Calculated properties

CrAu5 (Pmmm); AM05; density of electronic states g(E) within roughly 0.4 eV on either side of the Fermi level 0.416 states/eV per atom; maximum local spin moment 3.657 μB
Ti4AlSn (C2/m); r2SCAN+SOC; V/N 17 Å^3/atom
TiHfNiAu (P4mm); r2SCAN; resistivity ρ at 300 K 21 μΩ·cm
Li2AgAs (P63/mmc); PET-OMat-S (machine-learned potential); G_VRH 24.08 GPa; Young's modulus (Voigt–Reuss–Hill average) 61.44 GPa; C11 101.8 GPa; C12 55.84 GPa; C13 5.92 GPa; C33 86.12 GPa
BaScAgSe3 (Cmcm); r2SCAN+D3(BJ); ΔEf -1.7 eV per atom
GeZr2S3Se3 (P3m1), +1.5% equibiaxial strain in (10-10); rVV10 (remark: without LO-TO splitting); ω_max(Γ) 312 cm^-1
rocksalt quicklime (Fm-3m), +0.8% equibiaxial strain in (111); r2SCAN; static εr 14 [experiment: unstrained CaO (NaCl type, Fm-3m): static permittivity = 12]
TlTeS (P1); WC; V/N 28 Å^3/atom
H3F2 (P1), pressurized to 3 GPa; LDA; V/N 7 Å^3/atom
Sc3GaN4 (Cmmm), -0.5% equibiaxial strain in (010); PET-OMAD-S (machine-learned potential); lowest zone-centre optic mode frequency (negative when imaginary) 92.66 cm^-1
Li2InGaSe4 (I-4), +3% [001] uniaxial strain; PBEsol; static εr 9
Sr2Ag3In (Cm), pressurized to 1 GPa; PET-MAD-S 1.6 (machine-learned potential); lowest zone-centre optic mode frequency (negative when imaginary) 57.96 cm^-1
Mg2Ga (P6_3/mmc); r2SCAN; cell length a 3.189 Å; lattice parameter c 13.91 Å; theoretical density 3.207 g/cm³; nearest-neighbor distance averaged over all atoms 2.862 Å [experiment: Mg2Ga (P-62c): density = 3.25 g/cm³ (single crystal, X-ray density)]
VTe2 (vanadium ditelluride) (P-3m1); rVV10; density of electronic states g(E) within roughly 0.2 eV on either side of the Fermi level 0.877 states/eV per atom; mean magnitude of the group velocity on the Fermi surface 1.872 10⁵ m/s; spin polarization ratio near the Fermi energy 73.88 %; maximum local spin moment 1.356 μB
La2SeF2Cl2 (R-3m), -1.2% uniaxial strain along [1-100]; LDA; ΔE vs. the undeformed cell 1.093 meV/atom; tension-positive uniaxial stress -1.381 GPa
SrCaBi4O8 (Cm); HSE06+D3(BJ); bulk modulus B 36 GPa
InGaAl4N3P3 (Cm), +3% [100] uniaxial strain; r2SCAN; calculated E_gap 0.3 eV
Zr2TiHfN4 (I4/mmm); PBEsol; bulk modulus B 275 GPa
SrNbNiAs2 (I-4m2); HSE06; V/N 21 Å^3/atom
Nb2IrPt5 (I4/mmm); r2SCAN; lowest zone-centre optic mode frequency (negative when imaginary) 62.41 cm^-1
Zr8FeNiCo2 (P422); PET-OMat-S (machine-learned potential); bulk modulus B 112 GPa
KAg2SbSe4 (I-42m), +1% equibiaxial strain in (100); HISS; calculated E_gap 1.6 eV
Ag2CdSiTe4 (I-42m), lattice fixed to that of Ag2CdGeTe4; r2SCAN; nearest-neighbor distance averaged over all atoms 2.659 Å; average nearest-neighbor distance at the 4-coordinate Si site 2.554 Å
Ti2NbAl5 (Pmm2); HSE06; calculated E_gap 0.0 eV
TiNbVW (F-43m); MACE-MPA-0 (machine-learned potential); bulk modulus B 176 GPa
Zr8ZnCdGa2 (P422); HSE06; V/N 21 Å^3/atom
Ca2GeS3 (P-3m1); PBEsol; average electron effective mass 0.33 m0
Ti6InBi (P-6m2); SCAN (remark: doubtful: it includes the strain energy of another functional's geometry); enthalpy of mixing ΔH_mix from the P63/mmc end members Ti3In and Ti3Bi -11.74 meV/atom
BaBiSe3 (C2/m); LDA; hole effective mass (harmonic mean over directions) 0.349 m0
MgPb3O4 (P-43m); AM05; hole effective mass (harmonic mean over directions) 1.021 m0
GaAl3P2Sb2 (P-4m2), +2% uniaxial strain along [001]; r2SCAN (remark: doubtful); mean electronic dielectric constant ε∞ 9.739; orientationally averaged refractive index in the long-wavelength limit 3.121
Ta6WPt (I4/mmm); r2SCAN-L; V/N 17 Å^3/atom